{"formula": "AlN(0001), with NH2 on three in four of the top Al atoms and NH3 on the rest", "case": "reaction N-H* + Ru(chd)(CO)3 → N-Ru(CO)3(chd·H)* (with further changes of bonds; Ru(chd)(CO)3 = tricarbonyl(1,3-cyclohexadiene)ruthenium), 1.00 nm² cell", "xc": "rev-vdW-DF2//r2SCAN+rVV10", "remark": "not checked against measurements; includes a surface proton's move; other bonds change too; the polar slab has an unscreened field", "ΔE_r for forming the adsorbed products from the non-interacting reactants [eV]": 1.50}
{"formula": "4H-SiC", "case": "O_i-O_C, 4H polytype, charge 0, on the C site with 4 Si at 1.89 Å, atom: O with 2 Si at 1.62 Å, part of the defect, the higher in binding energy of 2 such", "xc": "DFT (r2SCAN)", "net Bader charge on O in the ground state [e]": -1.65}
{"formula": "dissociative (e,2e) reaction of gas-phase GeFCl3 leading to neutral GeFCl2 and the Cl⁺ ion", "xc": "PBE0-D3(BJ)//ωB97X-D3(BJ)", "remark": "not checked against measurements", "0 K thermochemical limit for the reaction [eV]": 16.76}
{"formula": "Ru(0001) with 1 ML of H in fcc sites", "case": "C atom (in C8H25N4Ti, which has no bond to the surface; bonded to 3 H and N; one of 8 alike) of reacted Ti(NMe2)4 (turned into C8H25N4Ti (with H from the slab, with no bond to the surface)), adsorbate coverage of 0.99 per nm²", "xc": "r2SCAN ΔSCF on r2SCAN+rVV10 geometries", "remark": "not checked against measurements; other products may be lower", "initial-state part of the C 1s shift (relative to C bonded to 3 H and N in gaseous Ti(NMe2)4, after adding the adsorbate-free surface's work function) [eV]": 2.62}
{"formula": "methylated amorphous SiO2 (a model of SiOCH), with 2.8 Si-CH3 and 1.4 OH per nm²", "case": "pentakis(dimethylamido)tantalum adsorbed on a full inhibitor layer of (dimethylamino)trimethylsilane (bound by SiMe3(NMe2) + H* → SiC3H9* + C2H7N; 0.7 per nm²), 1.45 nm² cell", "xc": "optB88-vdW//r2SCAN+rVV10", "remark": "not checked against measurements; one patch of a glass that a learned potential made; the slab may have a lower form", "adsorption energy for molecular (undissociated) adsorption, negative if favourable [eV]": -1.11}
{"formula": "InP", "case": "V_P-V_In, charge-state-specific ground-state geometry", "xc": "hybrid DFT (HSE06)", "lowest eigenvalue of the elastic dipole tensor in charge state +1, with the Fermi level at the VBM (positive for lattice expansion) [eV]": 1.1, "second-largest principal value of the elastic dipole tensor P_ij at q = +1 with the Fermi level at the valence band edge (positive sign for expansion) [eV]": 2.2, "P_1 in the +1 charge state for E_F = E_v (elastic dipole principal values ordered P_1 ≥ P_2 ≥ P_3, positive for dilatation of the crystal) [eV]": 4.6}
{"formula": "Σ5 (310)[001] symmetric tilt coincidence-site-lattice boundary in CsCl-type RhAl with Cl occupying the Rh site", "case": "solute coverage of one atom per 0.84 nm²", "xc": "DFT (PBEsol)", "remark": "not checked against measurements", "segregation energy at the most stable site, relative to a substitutional site in bulk RhAl (negative = favorable segregation) [eV]": -2.25}
{"formula": "clean RuAl(110)", "case": "Cl atom (bonded to Al and 2 Ru of the surface) of reacted BCl3 (split into BCl2 (on Ru) and Cl (on Al and Ru)), adsorbate coverage of 1.00 per nm²", "xc": "r2SCAN on r2SCAN+rVV10 geometries", "remark": "other products may be lower", "Cl Bader charge (ground state) [e]": -0.62, "atoms-in-molecules (AIM) charge on Cl with the core vacancy present and its charge counted [e]": -0.11, "gain in QTAIM electron population of the adsorbate due to the core hole (exaggerates the charge transfer)": 0.56}
{"formula": "layered hexagonal (held flat) Al0.67Sc0.33N with Ga on 16.7% of the cation sites", "case": "clamped to the wurtzite phase's (0001) plane at +1% biaxial strain, one quasi-random Al24Sc16Ga8N48 cell", "xc": "DFT (r2SCAN)", "remark": "not checked against measurements", "cell parameter a [Å]": 3.305, "lattice constant c [Å]": 4.540}
{"formula": "Ni_4 on clean MgO(100)", "case": "most stable cluster geometry obtained, surface reaction not included", "xc": "DFT (PBEsol)", "remark": "the same calculation in r2SCAN+rVV10 missed its lab check", "energy released per atom when isolated adatoms aggregate into the cluster (positive if exothermic) [eV]": 1.17, "binding energy of one atom to the rest of the adsorbed cluster, relative to an isolated adatom (positive if bound) [eV]": 1.60, "energy per atom relative to the bulk metal [eV]": 2.20, "average binding energy per atom of the supported cluster, free-atom reference (positive = bound) [eV]": 3.26, "energy required to break up into separate 2- and 2-atom clusters on the surface [eV]": 2.12}
{"formula": "a-Ga-Zn-O (cation ratio Ga:Zn = 1:2)", "case": "Ga atom (bonded to 4 O; 3.57 Å from the defect) at an O vacancy holding two H (charge +2; as one H on metal and a hydroxyl; the missing O was bonded to 1 Ga and 3 Zn; nearest metals Ga at 1.9 Å, Zn at 1.9 Å, Zn at 2.1 Å, Zn at 2.8 Å and Zn at 3.3 Å)", "xc": "DFT (r2SCAN)", "remark": "not checked against measurements; a learned potential made the glass; without the cell's charged background, about 0.2 eV higher per unit of positive charge; with the core hole its sign may differ", "Ga 1s binding energy shift in the initial-state approximation, relative to the Ga mean in the pristine film [eV]": 0.49, "change in the atom's initial-state Ga 1s binding energy on introducing the defect [eV]": 0.09}
{"formula": "reaction Ni(tmeda)Cl2* → Ni(CH3N(CH2)CH2CH2N(CH3)CH3)Cl2* + H* on Al/Ni-terminated NiAl(110)", "case": "tmeda: tetramethylethylenediamine", "xc": "r2SCAN+rVV10//rev-vdW-DF2", "remark": "the same calculation in rev-vdW-DF2 missed its lab check; may be bound too weakly, as this method favours another spin; the barrier may be too low, as DFT didn't follow the whole path", "transition-state energy relative to the adsorbed reactant [eV]": 1.31, "transition-state energy referenced to the vapour-phase reactant [eV]": -0.14}